Calculated properties

| Compound | Space group | System | Theory | Result |
|---|---|---|---|---|
| tetragonal FeCdO2 | P4/mmm | - | LDA | density of states within about 0.2 eV of the Fermi level 0.551 states/eV per atom; mean Fermi velocity 3.515 10⁵ m/s; spin polarisation near the Fermi level -61.55 %; largest spin moment on one atom 2.680 μB |
| trigonal Pd4ZrTe5Se5 | P3m1 | - | r2SCAN+rVV10 | formation energy -0.5 eV/atom |
| cubic VMn | Pm-3m | - | PBEsol | density of states within about 0.2 eV of the Fermi level 0.360 states/eV per atom; mean Fermi velocity 5.078 10⁵ m/s |
| AlN | F-43m | +1.6% uniaxial strain along [111] | MACE-MPA-0 (machine-learned potential) | energy relative to the unstrained cell 3.256 meV/atom; uniaxial stress, positive in tension 6.087 GPa |
| tetragonal Y2GaInN4 | P-42m | - | PBE0@PBE | calculated band gap 2.2 eV |
| cubic B4PN3 | P-43m | - | r2SCAN | lowest optical phonon at the zone centre (negative if imaginary) 499.9 cm⁻¹ |
| monoclinic Fe3Ru3Gd2Si4 | P2/m | - | PET-OMat-S (machine-learned potential) | formation energy -0.6 eV/atom |
| trigonal SnPb2Se3 | P-3m1 | at a pressure of 2 GPa | PBE | lowest optical phonon at the zone centre (negative if imaginary) 43.23 cm⁻¹ |